Simulation summary

Crystal  Space group  Theory  Result
MnDy2BaO5  No. 62  r²SCAN+U  per-axis rms displacement of Ba atoms from equilibrium at 298 K 0.091 Å; per-axis rms displacement of Dy atoms from equilibrium at 298 K 0.062 Å; per-axis rms displacement of Mn atoms from equilibrium at 298 K 0.070 Å; per-axis rms displacement of O atoms from equilibrium at 298 K 0.087 Å
Cr4MnAgSe8  No. 216  DFT-r2SCAN  per-axis rms displacement of Ag atoms from equilibrium at 298 K 0.115 Å; per-axis rms displacement of Mn atoms from equilibrium at 298 K 0.100 Å; per-axis rms displacement of Cr atoms from equilibrium at 298 K 0.094 Å; per-axis rms displacement of Se atoms from equilibrium at 298 K 0.095 Å
ThAsO4F  No. 12  DFT-r2SCAN  per-axis rms displacement of Th atoms from equilibrium at 298 K 0.074 Å; per-axis rms displacement of As atoms from equilibrium at 298 K 0.076 Å; per-axis rms displacement of O atoms from equilibrium at 298 K 0.114 Å; per-axis rms displacement of F atoms from equilibrium at 298 K 0.147 Å
zirconium trichloride  No. 12  r²SCAN+rVV10  per-axis rms displacement of Zr atoms from equilibrium at 298 K 0.117 Å; per-axis rms displacement of Cl atoms from equilibrium at 298 K 0.139 Å
Ti3Ba4O10  No. 42  DFT-r2SCAN  per-axis rms displacement of Ba atoms from equilibrium at 298 K 0.075 Å; per-axis rms displacement of Ti atoms from equilibrium at 298 K 0.068 Å; per-axis rms displacement of O atoms from equilibrium at 298 K 0.082 Å
Ga4Yb  No. 12  DFT-r2SCAN  per-axis rms displacement of Yb atoms from equilibrium at 298 K 0.132 Å; per-axis rms displacement of Ga atoms from equilibrium at 298 K 0.118 Å
FeLa3O7  No. 63  r²SCAN+U  per-axis rms displacement of La atoms from equilibrium at 298 K 0.091 Å; per-axis rms displacement of Fe atoms from equilibrium at 298 K 0.070 Å; per-axis rms displacement of O atoms from equilibrium at 298 K 0.099 Å
GeNb3S6  P63/mcm  DFT-r2SCAN  per-axis rms displacement of Ge atoms from equilibrium at 298 K 0.154 Å; per-axis rms displacement of Nb atoms from equilibrium at 298 K 0.066 Å; per-axis rms displacement of S atoms from equilibrium at 298 K 0.076 Å
ordered Ba0.25Sr0.5Ca0.25Se  No. 10  r²SCAN+rVV10  per-axis rms displacement of Ba atoms from equilibrium at 298 K 0.093 Å; per-axis rms displacement of Sr atoms from equilibrium at 298 K 0.098 Å; per-axis rms displacement of Ca atoms from equilibrium at 298 K 0.109 Å; per-axis rms displacement of Se atoms from equilibrium at 298 K 0.099 Å
HfCs2Ge3O9  No. 176  DFT-r2SCAN  per-axis rms displacement of Cs atoms from equilibrium at 298 K 0.126 Å; per-axis rms displacement of Hf atoms from equilibrium at 298 K 0.072 Å; per-axis rms displacement of Ge atoms from equilibrium at 298 K 0.074 Å; per-axis rms displacement of O atoms from equilibrium at 298 K 0.118 Å
Ni20Zr3B6  No. 225  DFT-r2SCAN  per-axis rms displacement of Zr atoms from equilibrium at 298 K 0.064 Å; per-axis rms displacement of Ni atoms from equilibrium at 298 K 0.067 Å; per-axis rms displacement of B atoms from equilibrium at 298 K 0.075 Å
gold monobromide  No. 138  r²SCAN+rVV10  per-axis rms displacement of Au atoms from equilibrium at 298 K 0.151 Å; per-axis rms displacement of Br atoms from equilibrium at 298 K 0.165 Å